LaYRhCu (#216), (110)-oriented surface, film 9.9 angstroms in thickness | DFT-HSE06 (remark: doubtful: it includes the strain energy of another functional's geometry) | surface energy per unit area: 0.8 J m⁻²
Hf₅PtZn₄ (#123) | SOGGA | near-Fermi-level density of states (DOS, window half-width ≈ 0.2 eV): 0.545 states/eV per atom